Calculated properties

monoclinic C<sub>6</sub>H<sub>5</sub>NSe<sub>3</sub> (space group P2<sub>1</sub>/m), at 1 GPa by r²SCAN -> average electron effective mass 1.35 m_0